Computed values

According to PBEsol, interstitial Mo in zinc-blende GaAs (space group F-43m) (neutral) (remark: from a small supercell, whose images affect the defect strongly) has a distance between Mo and its 4 nearest Ga neighbours of 2.58 Å and a distance between Mo and its 6 nearest As neighbours of 2.84 Å. At the transition-state theory on PBEsol with r²SCAN+rVV10's prefactor level, a single Cu adatom at a close-packed step on Cu(100) with Ge in every other edge site (remark: the same calculation in r2SCAN+rVV10 missed its lab check on barriers; the added element's arrangement is assumed) shows a jump rate per path parallel to the step at its foot, 25 °C of 1.4e+06 s⁻¹, a jump rate per path parallel to the step at its foot, 100 °C of 2.7e+07 s⁻¹, a jump rate per path parallel to the step at its foot, 250 °C of 8.1e+08 s⁻¹ and a jump rate per path parallel to the step at its foot, 400 °C of 5.3e+09 s⁻¹. At the transition-state theory on rev-vdW-DF2//r²SCAN+rVV10 level, the reaction toluidine → toluidine* (which only swaps a proton with the surface; toluidine = p-toluidine) on amorphous HfO<sub>2</sub> surface bearing 6.7 OH groups per nm² (1.19 nm² supercell, gas pressure 10 Pa) (remark: this method missed its lab check on sticking probabilities; one patch of a glass that a learned potential made; the step only swaps a proton, and leaves the molecule whole) shows an Arrhenius activation energy of the reaction from the adsorbed state at 250 °C of 1.14 eV, a log k (base 10, k in s⁻¹) for the surface reaction from the adsorbed state at 250 °C of 2.1 and a log10(r<sub>fwd</sub> / s⁻¹) per site at 250 °C, reverse reaction neglected of -1.0. According to r²SCAN + a Boltzmann size-effect model, Ti<sub>2</sub>InC MAX phase ((11-20) surface orientation, [1-100] transport direction, no grain boundaries, purely diffuse surface scattering) (remark: not checked against measurements; its bulk resistivity comes from a calculation that missed its lab check) has a ρ<sub>film</sub> (5 nm, 295 K) of 16.3 μΩ cm, a ρ<sub>film</sub> (10 nm, 295 K) of 13.3 μΩ cm and a ρ<sub>film</sub> (20 nm, 295 K) of 11.3 μΩ cm. At the r²SCAN-D4//ωB97X-D3(BJ) level, the reactant complex of the gas-phase protolysis RhF6 + HI → RhF5I + HF (quartet) (remark: not checked against measurements) shows an enthalpy minus the summed enthalpies of the isolated reactants, all at 298 K of -49.2 kJ/mol. According to r2SCAN, cubic RuAl (space group Pm-3m, cubic) (under [110] uniaxial tensile stress) (remark: run without spin, though a magnetic state lies lower at the highest stress) has a length of the most stretched Ru–Al bond at 0% tensile strain of 2.582 Å, a length of the most stretched Ru–Al bond at 1% tensile strain of 2.595 Å, a length of the most stretched Ru–Al bond at 2.5% tensile strain of 2.617 Å, a length of the most stretched Ru–Al bond at 5% tensile strain of 2.654 Å, a length of the most stretched Ru–Al bond at 7.5% tensile strain of 2.693 Å and a length of the most stretched Ru–Al bond at 10% tensile strain of 2.734 Å. At the scalar-relativistic Hartree-Fock level, a single gas-phase pair of neutral Ar and V atoms (zero of energy at infinitely separated atoms, lowest electronic state obtained) (remark: not checked against measurements) shows an interaction energy ΔE<sub>int</sub> at 1.1 Å of 59.03 eV, an interaction energy ΔE<sub>int</sub> at 1.2 Å of 41.93 eV, an interaction energy ΔE<sub>int</sub> at 1.3 Å of 29.96 eV, an interaction energy ΔE<sub>int</sub> at 1.4 Å of 21.45 eV, an interaction energy ΔE<sub>int</sub> at 1.5 Å of 15.19 eV and an interaction energy ΔE<sub>int</sub> at 1.6 Å of 10.67 eV. At the r2SCAN level, an In atom (bonded to 6 O; 3.86 Å from the defect) at interstitial H (charge +1; as a hydroxyl; nearest metals In at 2.5 Å, In at 2.7 Å, In at 2.7 Å, In at 2.9 Å and In at 3.0 Å) in non-crystalline In-Ga oxide of metal composition In:Ga = 3:1 (remark: such values missed their lab check, which had only other elements; a learned potential made the glass; includes a lasting rearrangement of the glass) shows a ¹¹⁵In NMR quadrupolar coupling parameter C_Q of -135 MHz and an asymmetry η<sub>Q</sub> of the quadrupole coupling tensor of 0.19. At the rev-vdW-DF2 level, COH adsorbed on the Si-terminated NiSi<sub>2</sub>(111) surface (remark: this method missed its lab check) shows a formation energy (gas-phase references: CH<sub>4</sub>, H<sub>2</sub>O, H<sub>2</sub>) of 2.87 eV. According to ωB97X-D3(BJ), the product complex of the gas-phase ligand exchange Cu(acac)2 + Zn(C2H5)2 → Cu(C2H5)(acac) + Zn(C2H5)(acac) (doublet; acac: acetylacetonate) has a Zn-O internuclear distance for the bond formed in going from reactants to products of 2.03 Å and a Zn-O Mayer bond order (bond formed by the reaction) of 0.72. At the HSE06 on r²SCAN geometries (VASP) level, Sn_In at the (111) intrinsic stacking fault in cubic InSb (space group F-43m, cubic) (net charge +1 e) (remark: not checked against measurements; uncertain by about 0.005 eV from the potential step across the fault) shows a dopant segregation energy at the site closest to the fault plane, taken from the side of the polar fault with the lower dopant energy, negative values meaning segregation is favored of -0.002 eV. According to r²SCAN-D4//ωB97X-D3(BJ), the reaction SiHCl<sub>2</sub>Br(g) → SiHCl<sub>2</sub>(g) + Br(g) (remark: not checked against measurements) has a ΔE<sub>diss</sub>(0 K) of 3.89 eV. According to RPBE//rev-vdW-DF2, the SiH<sub>3</sub>F(a) → SiH<sub>2</sub>F(a) + H(a) step on the C49-TiSi<sub>2</sub>(021) slab terminated by Si (bulk cell with a < c < b) (remark: not checked against measurements) has a reaction energy with each species adsorbed separately of -0.80 eV. According to PBE0-D4//rev-vdW-DF2, solid Sn(C5H10NO2)4 (C5H10NO2 has SMILES CCN(CC)C(=O)[O-]) (molecular crystal, space group C2/c, Z = 2 in the primitive cell) (remark: the same calculation in rev-vdW-DF2 missed its lab check on differences between like compounds) has a magnitude of the static lattice energy (vibrations neglected) of 180.6 kJ/mol, a subl. enthalpy (298 K, ΔE<sub>static</sub> − 2RT approximation) of 175.7 kJ/mol and a D4 London dispersion contribution to the sublimation energy (no vibrations) of 183.3 kJ/mol. According to B2GP-PLYP-D3(BJ)//ωB97X-D3(BJ), gaseous ZrS (name: zirconium monosulfide) (remark: not checked against measurements; a ground state's spin is unsure; spin-contaminated) has an electron affinity at the fixed neutral geometry of 1.20 eV and an electron affinity (adiabatic) of 1.30 eV. At the rev-vdW-DF2 level, the reaction Ru(chd)(CO)3* → Ru(cyclo[CH2CHCHCHCHCH])(CO)3* + H* on Ru(0001) precovered with 5.0 O per nm² (1.59 nm² cell, chd: 1,3-cyclohexadiene) (remark: this method missed its lab check on clean surfaces' barriers; the barrier may be too high, as the path starts above the reactants' lowest state; it binds differently on the clean surface) shows a coverage-induced shift of the transition-state energy from its clean-surface value, both relative to the gas phase of 1.33 eV. According to r²SCAN+rVV10, one CO molecule in densified a-SiO<sub>2</sub> (single-cell bottleneck in a ring containing 7 silicon and 7 oxygen atoms, center-to-nearest-atom distance 2.03 Å in the pristine glass, closest approach 2.41 Å between C and O, evaluated at the transition state) (remark: the glass is a bond-switching model) has a highest harmonic normal-mode frequency of the gas species with the glass network fixed of 2120 1/cm, a harmonic vibrational frequency of the guest's 2nd highest mode with the glass atoms frozen of 350 1/cm, a rigid-host harmonic frequency ω of guest mode 3 (in descending order of frequency) of 320 1/cm, a 4th highest harmonic normal-mode frequency of the gas species with the glass network fixed of 250 1/cm and a 5th highest harmonic normal-mode frequency of the gas species with the glass network fixed of 230 1/cm. According to binary-encounter-Bethe (BEB) theory on Hartree-Fock orbitals with an ωB97M-V threshold, gaseous AlH2(tBu) (name: (tert-butyl)dihydridoaluminium) (remark: not checked against measurements) has a Maxwellian electron-impact ionization rate coefficient at T<sub>e</sub> = 2 eV of 3.9e-16 m³/s, a Maxwellian electron-impact ionization rate coefficient at T<sub>e</sub> = 3 eV of 3.1e-15 m³/s, a Maxwellian electron-impact ionization rate coefficient at T<sub>e</sub> = 5 eV of 2e-14 m³/s and a Maxwellian electron-impact ionization rate coefficient at T<sub>e</sub> = 10 eV of 1e-13 m³/s. At the LDA level, the rutile modification of TiO<sub>2</sub> (fully strained epitaxial (111) film on RuO<sub>2</sub>, monoclinic Cm phase, ideal rutile axes, a ≤ b) (remark: not checked against measurements; its symmetry isn't settled) shows a cell length a of 4.496 Å, a unit-cell edge length b of 4.496 Å, a c lattice parameter of 2.953 Å, a volume per formula unit of 29.84 Å^3 and a maximum deviation from 90° of the angles between lattice vectors of 1.7 deg. At the HSE06 on r²SCAN geometries level, a Ga atom (bonded to 4 O; 3.68 Å from the defect) at interstitial H (charge -1; as H on metal; nearest metals Zn at 1.7 Å, Zn at 1.8 Å, Zn at 2.6 Å, Zn at 3.3 Å and Zn at 3.3 Å) in amorphous Ga-Zn oxide (Ga:Zn = 1:5) (remark: such values missed their lab check; a learned potential made the glass; usually not the lowest form at this charge; the sign means little, as η is near 1) shows a ⁷¹Ga quadrupolar coupling constant C_Q of -15.6 MHz. According to r²SCAN ΔSCF on HSE06 geometries, a Si atom (bonded to 4 Si at 2.35 to 2.57 Å; 2.1 Å from the defect's centre; 7.7 Å into the Si from the interface) at a Si vacancy (charge -2; 8.8 Å into the Si from the interface) in a stack of SiO<sub>2</sub>/Si(001) (model 3) (remark: atoms' shifts narrowly missed their lab check; one small model of the interface; the carrier is trapped on other atoms nearby; the frozen core made Si's shifts 12% too large in test molecules) has a Si 2p binding energy minus its mean over interior atoms of the silicon without the defect of -0.89 eV. According to r²SCAN+rVV10, a C atom (bonded to 3 H and N; one of 8 alike) of intact adsorbed Zr(NMe2)4 on pristine Rh(111) (areal coverage of 1.01 per square nanometer) has a distance from C to its nearest bonded H neighbour of 1.09 Å, a distance from C to its farthest bonded H neighbor of 1.11 Å, a r(C-N) of 1.46 Å and a vertical offset Δz from the highest non-H atom of the pre-adsorption surface of 2.8 Å. According to ωB97M-V//ωB97X-D3(BJ), the gas-phase dissociation Ti(iPr)(OMe)3⁺ → Ti(iPr)(OMe)2 + OCH3⁺ (rearranged) (remark: not checked against measurements) has a dissociation energy (T = 0 K) of 4.14 eV. According to r²SCAN+rVV10, Pca21-phase Hf<sub>0.5</sub>Zr<sub>0.5</sub>O<sub>2</sub> doped with 6.25% Al and 6.25% Y (cation-site basis) and containing 3.12% compensating O vacancies (O-site basis) (cell and ions relaxed to zero stress, single Hf<sub>14</sub>Zr<sub>14</sub>Al<sub>2</sub>Y<sub>2</sub>O<sub>62</sub> SQS cell) has a density of 7.759 g/cm3 and an effective IR-active phonon frequency of 276 1/cm.